DFT results

We ran r²SCAN on NaSbS$_{2}$ [No. 7] (gap: HSE06, wavelength: 589, thickness: 500) and found that its calculated Kane energy parameter of the lowest vertical band-to-band transition is 0.06 eV.

We ran r²SCAN on AlGaGe$_{2}$Te$_{2}$ [No. 160] (gap: HSE06, wavelength: 808, thickness: 500) and found that its calculated Kane energy parameter of the lowest vertical band-to-band transition is 0.71 eV.

We ran r²SCAN on MgP4 [P21/c] (gap: HSE06, wavelength: 589, thickness: 500) and found that its calculated Kane energy parameter of the lowest vertical band-to-band transition is 0.00 eV.

We ran r2SCAN+rVV10 on As$_{2}$O$_{3}$ [No. 43] (gap: HSE06, wavelength: 589, thickness: 500) and found that its calculated Kane energy parameter of the lowest vertical band-to-band transition is 0.19 eV.

When CsPbBiF6 [P-1] (gap: HSE06, wavelength: 589, thickness: 500) is calculated with r²SCAN, the calculated Kane energy parameter of the lowest vertical band-to-band transition is 0.00 eV.

We ran r²SCAN on calcite-type AlBO$_{3}$ (gap: HSE06, wavelength: 589, thickness: 500) and found that its calculated Kane energy parameter of the lowest vertical band-to-band transition is 0.20 eV.

When Hf$_{4}$La$_{2}$O$_{11}$ [No. 8] (gap: HSE06, wavelength: 589, thickness: 500) is calculated with r²SCAN, the calculated Kane energy parameter of the lowest vertical band-to-band transition is 0.00 eV.

When FeS$_{2}$O$_{6}$F$_{2}$ [No. 5] (gap: HSE06, wavelength: 589, thickness: 500) is calculated with r2SCAN+U, the calculated Kane energy parameter of the lowest vertical band-to-band transition is 0.00 eV.

When LaRbTe$_{4}$ [No. 125] (gap: HSE06, wavelength: 589, thickness: 500) is calculated with r2SCAN+rVV10, the calculated Kane energy parameter of the lowest vertical band-to-band transition is 0.04 eV.

When AgCs$_{2}$P [No. 63] (gap: HSE06, wavelength: 589, thickness: 500) is calculated with GGA-PBE, the calculated Kane energy parameter of the lowest vertical band-to-band transition is 0.33 eV.

We ran GGA-PBE on B-type Tm$_{2}$O$_{3}$ (gap: HSE06, wavelength: 589, thickness: 500) (remark: 4f levels left out) and found that its calculated Kane energy parameter of the lowest vertical band-to-band transition is 1.24 eV.

When spinel CdIn2Se4 [Fd-3m] (gap: G0W0, wavelength: 589, thickness: 500) is calculated with r2SCAN+rVV10, the calculated Kane energy parameter of the lowest vertical band-to-band transition is 0.00 eV.

We ran r²SCAN on MoSi$_{2}$P$_{4}$ [No. 194] (gap: G0W0, wavelength: 808, thickness: 500) and found that its calculated Kane energy parameter of the lowest vertical band-to-band transition is 1.90 eV.

When Al$_{2}$Te$_{3}$ [No. 9] (gap: HSE06, wavelength: 589, thickness: 500) is calculated with r2SCAN+rVV10, the calculated Kane energy parameter of the lowest vertical band-to-band transition is 0.07 eV.

When KInBr2 [Pnma] (gap: G0W0, wavelength: 589, thickness: 500) is calculated with r2SCAN+rVV10, the calculated Kane energy parameter of the lowest vertical band-to-band transition is 0.97 eV.

When CrTlF$_{3}$ [No. 140] (gap: HSE06, wavelength: 589, thickness: 500) is calculated with r2SCAN+U, the calculated Kane energy parameter of the lowest vertical band-to-band transition is 0.00 eV.